HSE06 hybrid DFT run on monoclinic ordered Cd0.4Zn0.6S (100) surface (C2), 8.8 Å film finished: specific surface energy = 0.9 J m⁻²
r2SCAN meta-GGA run on monoclinic Ti8N3O2 (110) surface (C2/m), 15.1 Å film (remark: doubtful: it includes the strain energy of another functional's geometry) finished: specific surface energy = 2.1 J m⁻²
r2SCAN meta-GGA run on tetragonal LaPdMnGe2 (100) surface (I-4m2), 8.5 Å film (remark: doubtful: it includes the strain energy of another functional's geometry) finished: specific surface energy = 1.5 J m⁻²
HSE03 run on tetragonal ordered PbS0.5Se0.5 (101) surface (P4/nmm), 12.3 Å film (remark: doubtful: it includes the strain energy of another functional's geometry) finished: specific surface energy = 0.3 J m⁻²
vdW-DF2 run on orthorhombic AgCoF4 (010) surface (Cmmm), 14.5 Å film (remark: not the ground state; doubtful: it includes the strain energy of another functional's geometry) finished: specific surface energy = 0.2 J m⁻²
r2SCAN meta-GGA run on rhombohedral SrZnO2 (11-20) surface (R-3m), 5.7 Å film finished: specific surface energy = 0.6 J m⁻²
PBEsol+D3(BJ) run on trigonal ordered Cs0.5K0.5CdSb (11-20) surface (P-3m1), 9.6 Å film (remark: doubtful: it includes the strain energy of another functional's geometry) finished: specific surface energy = 0.6 J m⁻²
r2SCAN+SOC run on hexagonal CaPtP (11-20) surface (P63/mmc), 4.0 Å film (remark: doubtful: it includes the strain energy of another functional's geometry) finished: specific surface energy = 1.2 J m⁻²
r2SCAN+SOC run on trigonal Nb2Ru (10-10) surface (P-3m1), 7.8 Å film (remark: doubtful: it includes the strain energy of another functional's geometry) finished: specific surface energy = 2.7 J m⁻²
GGA-PBEsol run on orthorhombic Pb3SeTe2 (001) surface (Immm), 20.1 Å film finished: specific surface energy = 0.4 J m⁻²
OFR2 run on tetragonal TaPt2 (001) surface (I4/mmm), 12.6 Å film (remark: doubtful: it includes the strain energy of another functional's geometry) finished: specific surface energy = 2.4 J m⁻²
BLYP run on Y3AlSe2 (Immm), (001) surface, 6.3 Å film (remark: doubtful: it includes the strain energy of another functional's geometry) finished: specific surface energy = 0.8 J m⁻²
PET-MAD-S 1.6 (machine-learned potential) run on monoclinic K2PbSeTe (010) surface (P21/m), 13.5 Å film finished: specific surface energy = 0.3 J m⁻²
PET-OMat-S (machine-learned potential) run on TiRhSi (Pnma), (100) surface, 12.4 Å film finished: specific surface energy = 2.3 J m⁻²
sX-LDA run on orthorhombic IrAl3 (100) surface (Pnma), 10.6 Å film (remark: doubtful: it includes the strain energy of another functional's geometry) finished: specific surface energy = 2.1 J m⁻²
HSE06 hybrid DFT run on tetragonal Ni7Ge2Si (100) surface (I4/mmm), 5.4 Å film (remark: doubtful: it includes the strain energy of another functional's geometry) finished: specific surface energy = 1.7 J m⁻²
GGA-PBEsol run on hexagonal Sc2Ni3Zn (10-10) surface (P63/mmc), 4.3 Å film finished: specific surface energy = 1.8 J m⁻²
HSE12s run on trigonal CoPtCu4 (10-10) surface (P-3m1), 6.7 Å film (remark: doubtful: it includes the strain energy of another functional's geometry) finished: specific surface energy = 1.5 J m⁻²
HSE06 hybrid DFT run on monoclinic Au3GaSn (010) surface (P21/m), 6.3 Å film (remark: doubtful: it includes the strain energy of another functional's geometry) finished: specific surface energy = 0.7 J m⁻²
HSEsol run on Y3PtPd2Sn3 (P-62m), (10-10) surface, 19.3 Å film (remark: doubtful: it includes the strain energy of another functional's geometry) finished: specific surface energy = 1.5 J m⁻²
HISS run on orthorhombic Mg2Pd5Al (100) surface (Pbam), 5.4 Å film (remark: doubtful: it includes the strain energy of another functional's geometry) finished: specific surface energy = 1.5 J m⁻²
HSE06 hybrid DFT run on orthorhombic ZnO (100) surface (Pbca), 8.2 Å film finished: specific surface energy = 0.6 J m⁻²
GGA-PBEsol run on orthorhombic MgCu2SiS2Se2 (110) surface (Fmm2), 13.8 Å film finished: specific surface energy = 0.7 J m⁻²
GGA-PBEsol run on Ca4Al2N (I41/amd), (110) surface, 6.8 Å film finished: specific surface energy = 1.0 J m⁻²
HSE06 hybrid DFT run on trigonal Nb4V2C3 (10-10) surface (P31m), 13.7 Å film (remark: doubtful: it includes the strain energy of another functional's geometry) finished: specific surface energy = 3.3 J m⁻²
r2SCAN meta-GGA run on tetragonal Ba4Bi2O (100) surface (I4mm), 5.2 Å film finished: specific surface energy = 0.4 J m⁻²
GGA-PBEsol run on rhombohedral TiV2C2 (11-20) surface (R-3m), 7.3 Å film finished: specific surface energy = 3.6 J m⁻²
HSE06 hybrid DFT run on hexagonal BaAu5 (10-10) surface (P6/mmm), 16.0 Å film (remark: doubtful: it includes the strain energy of another functional's geometry) finished: specific surface energy = 0.8 J m⁻²
rVV10 run on Ti6GeSi2 (P-62m), (10-10) surface, 17.8 Å film (remark: doubtful: it includes the strain energy of another functional's geometry) finished: specific surface energy = 2.5 J m⁻²
r2SCAN+SOC run on tetragonal HfTi2C2N (110) surface (I4mm), 8.8 Å film finished: specific surface energy = 1.5 J m⁻²
HSE06 hybrid DFT run on rhombohedral CdS (11-20) surface (R3m), 4.1 Å film finished: specific surface energy = 0.3 J m⁻²
optB88-vdW run on tetragonal LaIr4Ge6 (001) surface (I-42m), 4.5 Å film (remark: doubtful: it includes the strain energy of another functional's geometry) finished: specific surface energy = 1.3 J m⁻²